{"compound": "LaMgCu₂Ga₂", "space_group": "P3̄m1", "method": "r²SCAN", "reflectance (λ = 450 nm) [%]": 50, "reflectance (λ = 550 nm) [%]": 47, "reflectance (λ = 633 nm) [%]": 49, "reflectance (λ = 650 nm) [%]": 51}